{"formula": "orthorhombic TlYb2AsTe4", "sg": "#35", "xc": "DFT (r2SCAN)", "cell volume per atom [Å^3/atom]": 31.5}